Calculated properties

compound  symmetry  system  theory  net spin moment [μB/atom]
Ni5PtMn2  #65  under uniaxial strain of -1% in the [100] direction  DFT (PBEsol)  1.15